Computed values

PrPd2O4 (space group I4_1/a); r²SCAN; maximum ρλ over the transport axes: 178 ×10⁻¹⁶ Ω m²; spin polarization of the current: 10 %
Zn3MnTe4 (space group P-43m); r²SCAN+rVV10; electron effective mass m_n* (density of states): 0.91 m_0; effective conduction band density of states (300 K): 2.2e+19 cm^-3; E(next same-spin CB) − E(lowest CB): 0.04 eV; hole eff. mass: 0.51 m_0; m_dh*: 2.3 m_0; effective density of states in the valence band at 300 K: 8.6e+19 cm^-3
Zr3Ga2 (space group P4/mbm); r²SCAN; compression modulus: 116 GPa
Na2InCrSe4 (space group P2/m); r²SCAN; spacing between the uppermost valence band and the next one of like spin: 0.02 eV